Simulation summary

Formula, Space group, System, Theory, Remark, Result
amorphous InGaZnO4 (cooled at 3 K/ps), -, "In atom (with a share of the trapped electrons; neighbours O at 2.13, 2.23, 2.38 and 2.46 Å; nearest metal Ga at 3.14 Å; 3.99 Å from the defect) at interstitial H (charge -1; as a hydroxyl; nearest metals Zn at 2.4 Å, Ga at 2.5 Å, In at 2.6 Å, In at 2.7 Å and Zn at 3.0 Å)", LAK on r²SCAN geometries, "such values missed their lab check, which had only other elements; a learned potential made the glass; it may ionize in a larger cell; metals trap two of the electrons, and in HSE06 such forms are almost never as stable as charge +1; includes a lasting rearrangement of the glass", ¹¹⁵In NQCC (C_Q) -226 MHz; asymmetry parameter of the nuclear quadrupole interaction 0.77
monoclinic HfO2, P21/c, "O vacancy neighboring a Hf vacancy (V(O)–V(Hf)), lowest-energy configuration for each charge state", r²SCAN, not checked against measurements, "minimum principal component of the elastic dipole tensor, charge state -2, Fermi level at the valence band maximum (positive for expansion) 1.1 eV; intermediate principal component of the defect elastic dipole in charge state -2, Fermi energy at the valence-band maximum, positive for a defect that expands the host 3.1 eV; largest principal value of the elastic dipole tensor in charge state -2 with the Fermi level at the VBM (positive for lattice expansion) 10.8 eV"
gas-phase reaction MoO2Br2 + B(OH)(OSiH3)2 → MoO2(OB(OSiH3)2)Br + HBr, -, second reactant: a molecular model of boron's hydroxyl; surface modeled: silica, PW6B95-D3(BJ)//ωB97X-D3(BJ), not checked against measurements, Δ_rH(298 K) 25.2 kJ/mol
reaction 1/2 [RhCl(PF3)2]2(g) + 1/6 SiH4(g) → Rh(s) + 2 PF3(g) + 1/6 SiCl2(g) + 2/3 HCl(g), -, -, ωB97M-V with measured sublimation enthalpies, this method missed its lab check, "change in enthalpy on reaction, ΔH, at 298 K 0.54 eV"
the reaction RuH2(PF3)2* → RuH2(PF3)* + PF3* on Al-terminated RuAl(100) precovered with 7.4 Al per nm², -, 1.07 nm² cell, r²SCAN+rVV10//rev-vdW-DF2, this method puts whole depositions too far uphill, "energy change of the surface reaction, each species adsorbed on its own 0.25 eV"
"hcp-Ti symmetric tilt GB, GB plane (11-23), tilt axis [1-100]", -, -, GGA-PBEsol, the same calculation in r2SCAN missed its lab check; may depend on the cell's size; the boundary is a wide layer, specific grain boundary energy 0.677 J/m²
amorphous SiO2 surface bearing 4.1 OH groups per nm², -, "reaction [C2H3O2]* + CoCp2 → C5H5* + [C2H3O2]Co(C5H5) (CoCp2 = bis(cyclopentadienyl)cobalt) at a full inhibitor layer of acetic acid (bound by AcOH + OH* → C2H3O2* + H2O; 3.4 per nm²), 1.45 nm² periodic slab model", rev-vdW-DF2//r²SCAN+rVV10, "not checked against measurements; a higher saddle may lie on the way; from a constrained structure, not a true saddle; one patch of a glass that a learned potential made; the slab has a lower form", transition-state energy relative to the separated reactants 1.04 eV; transition-state energy relative to the adsorbed state 1.58 eV
amorphous Si3N4 with surface densities of 4.3 NH2 and 4.3 NH per nm², -, "WF6 adsorbed on a full inhibitor layer of acetic acid (bound by AcOH + NH2* → C2H3O2* + NH3; 4.3 per nm²), less one molecule per cell,, lateral cell area 1.16 nm², under 10 Pa of gas", transition-state theory on optB88-vdW//r²SCAN+rVV10, not checked against measurements; one patch of a glass that a learned potential made; the slab has a lower form; with estimated vibrations, "log10(equilibrium coverage) of the molecularly adsorbed species at 400 °C, as a fraction of sites and with reactions neglected -8.0"
rutile (O2Ti), -, "Ti vacancy (V(Ti)), charge -3, spin 1/2, about C1 symmetry, nucleus: O with 2 Ti at 1.98 to 1.99 Å, with the most spin", r²SCAN on HSE06 geometries, this charge is never the stable one, ¹⁷O quadrupole coupling constant -13.2 MHz; spin density integrated over the atom's Voronoi cell 0.807 electrons
attack by OH⁻(aq) on the SiON model cluster Si(NH2)2(OH)-OSiH3 with rupture of the Si–O bond, -, "3 additional explicit H₂O, etchant at 1 mol L⁻¹, associative reaction path", LC-ωPBE-D3(BJ)/SMD//B3LYP-D4, this method missed its lab check, Gibbs free energy of activation ΔG‡ at 25 °C for the greatest climb from the reactants or any previously reached minimum 60.5 kJ/mol; log10(k_Eyring/s⁻¹) per bond at 25 °C with 1 mol/L etchant 2.2
"AlN(0001), with NH2 on three in four of the top Al atoms and NH3 on the rest, after adsorbing 8.0 HF per nm²", -, 1.00 nm² cell, r²SCAN+rVV10, the polar slab has an unscreened field, "initial mean Bader charge of surface Al later bonded to 1 added F 2.50 e; mean QTAIM (Bader) atomic charge of surface Al in the modified surface, 1 added F attached 2.53 e; average initial length of the Al–N back bonds left unbroken by the modification, for surface Al atoms that bond to 1 added F 1.894 Å; d_bb(Al–N), mean over intact back bonds, after modification, surface Al bonded to 1 added F 1.888 Å"
"Si(100)-(2×1), with one H on each dimer atom", -, "reaction Si-H* + Si3H8 → Si-SiH(SiH3)2* + H2, 1.18 nm² cell, gas at 10 Pa", transition-state theory on r²SCAN+rVV10, this method missed its lab check on sticking probabilities; with estimated vibrations, "lg(A/s⁻¹) for the forward reaction of the adsorbed reactant, T = 250 °C 13.0; common logarithm of the forward reaction rate coefficient (per second, from the adsorbed state) at 250 °C -9.6"
"Ru(0001), with a quarter layer of O in hcp hollows (2×2)", -, "reaction aniline → C6H7N* (in which its C bonds to the surface's O), 1.01 nm² cell, gas at 10 Pa", transition-state theory on optB88-vdW//r²SCAN+rVV10, "r2SCAN+rVV10 missed its lab check on sticking probabilities; the product can fall back, so it assumes a further step that takes 1 s; with estimated vibrations", "log₁₀ of the net reaction rate per surface site (s⁻¹) at 150 °C, side reactions ignored -3.0; log₁₀ of the net reaction rate per surface site (s⁻¹) at 250 °C, side reactions ignored -2.5; log₁₀ of the net reaction rate per surface site (s⁻¹) at 350 °C, side reactions ignored -3.4; log₁₀ of the net reaction rate per surface site (s⁻¹) at 450 °C, side reactions ignored -4.9"
OH adsorbed on ethylbenzene-precovered Mo(110) (1.7 PhEt/nm²), -, "1.75 nm² cell, PhEt: ethylbenzene", r²SCAN+rVV10//rev-vdW-DF2, the same calculation in rev-vdW-DF2 missed its lab check on clean surfaces; the search may have missed a lower arrangement of the layer; the clean surface's cell may differ in width, weakening of adsorption relative to the clean surface (positive if weaker) 0.20 eV
gas-phase ion-pair formation e⁻ + ZnEtCl → ZnEt⁺ + Cl⁻ + e⁻, -, -, r²SCAN-D4//ωB97X-D3(BJ), not checked against measurements, thermodynamic threshold energy at 0 K 8.13 eV
"amorphous multicomponent oxide with In, Ga and Zn cations in a mole ratio of 1:3:6", -, "O atom (neighbours Ga at 1.86 Å (which has 4 O), Ga at 1.98 Å (4 O), Zn at 2.06 Å (4 O), Zn at 2.08 Å (4 O); 3.01 Å from the defect) at an O vacancy (charge 0; the missing O was bonded to 2 Ga and 1 Zn; nearest metals Ga at 1.3 Å, Ga at 1.7 Å, Zn at 2.3 Å, Ga at 3.1 Å and Zn at 3.1 Å)", LAK with a full core hole on r²SCAN geometries, such values missed their lab check; a learned potential made the glass, O K-edge absorption onset shift relative to the same atom without the defect 0.18 eV; change in oxygen K-edge X-ray absorption centroid energy from that of the same atom without the defect -0.03 eV
wurtzite OZn, -, "Pt on the Zn site (Pt(Zn)), charge +1, spin 1/2, about Cs symmetry, nucleus: O with 4 Zn at 1.98 to 1.99 Å, 3.4 Å from the atom with the most spin", PBEsol on HSE06 geometries, -, isotropic ¹⁷O hyperfine constant A_iso -21.9 MHz; b(¹⁷O) in A∥ = a + 2b -2.07 MHz; ¹⁷O quadrupole coupling constant 0.48 MHz; spin density integrated over the atom's Voronoi cell 0.019 electrons
OSG (SiCOH) with one methyl group per three Si atoms (modeled as Si30C10O55H30), -, "one NH3 molecule, single-cell bottleneck in a ring containing 10 silicon and 10 oxygen atoms, center-to-nearest-atom distance 0.9 Å in the pristine glass, closest approach 2.10 Å between H and O", PBE0-D3(BJ) on r²SCAN+rVV10 geometries, not checked against measurements; the glass is a bond-switching model; a lower path may be missing, "E_TS − E_gas for permeation (TS: highest point of the easiest path through the glass, gas: free-gas reference state) 0.37 eV; diffusion energy barrier ΔE_diff (top of the easiest pathway through the glass, with the lowest-energy site as zero) 0.79 eV"
"amorphous multicomponent oxide with In, Ga and Zn cations in a mole ratio of 1:1:2", -, "Zn atom (bonded to 4 O at 1.91 to 2.08 Å), melt-quench model no. 4, without defects", LAK on r²SCAN geometries, "such values missed their lab check; a learned potential made the glass; the sign means little, as η is near 1", ⁶⁷Zn quadrupolar coupling constant C_Q -24.8 MHz
an extra Rh atom in fluorosilicate glass (SiOF) with 7% F, -, "charge +1, mean over cells' lowest sites", r²SCAN, the glass is a bond-switching model, "Bader effective charge of Rh, positive for electron loss 0.76 e; M_tot 2 μB"
gas-phase dissociative electron attachment e⁻ + BCl3(NCMe) → BCl3⁻ + MeCN, -, NCMe: acetonitrile, CCSD(T)//ωB97X-D3(BJ), not checked against measurements, thermodynamic threshold energy at 0 K -0.19 eV
Mn substituting for Ru at the metastable form of the coincidence interface of RuAl(110) with O-terminated α-quartz SiO2(0001), -, "substituting on the most compressed Ru site, one solute atom per 1.26 nm², matched at 10:6 surface cells, rotated by 0°, SiO2 strained by 1.1% and -1%", r²SCAN, "not checked against measurements; an idealized interface, with no sites tried inside the SiO2; the partner has distorted; the clean interface may be only metastable; the host has moments that may be an artifact; the interface was relaxed in a higher electronic state", energy change on moving the solute from a substitutional site in bulk RuAl to the segregation site 0.22 eV
clean (100)-oriented TiN surface, -, "tricarbonyl(trimethylenemethane)ruthenium adsorbed on a full inhibitor layer of trimethoxy(propyl)silane (bound by Si(nPr)(OMe)3 → SiC5H13O2* + CH3O*; 1.7 per nm²), 1.78 nm² periodic slab model", rev-vdW-DF2//r²SCAN+rVV10, not checked against measurements; its electronic state is in doubt, "adsorption energy for molecular (undissociated) adsorption, negative if favorable -0.43 eV"
wurtzite GaN, P63mc, "Sb on the N site (Sb(N)), charge +1, spin 1/2, about C1 symmetry, nucleus: Ga with 4 N at 1.92 to 1.95 Å, 4.98 Å from the atom with the most spin", PBEsol on HSE06 geometries, the isotropic part lacks core polarization, "⁶⁹Ga isotropic hyperfine coupling 22.7 MHz; b(⁶⁹Ga) (axial hf term, A∥ = a + 2b) 3.81 MHz"
clean C54-TiSi2(001), -, "surface Ti atom (bonded to 7 Si, and to F and 2 C of the adsorbate; 0.2 Å above the adsorbate-free surface's top heavy atom) beside reacted hexafluorobutadiene (split into C4F3 (on Si and Ti) and 3 × F (on Ti)), surface coverage 0.64 nm⁻²", r²SCAN ΔSCF on r²SCAN+rVV10 geometries, "its lab check passed, but had no case like this; the thin slab distorts; the surface is metastable, as it has a lower form; its calibration, in a metal, may not carry over; other products may be lower", Ti 2p3/2 core-electron binding energy (CEBE) from E_F on a scale anchored to one measured line 454.53 eV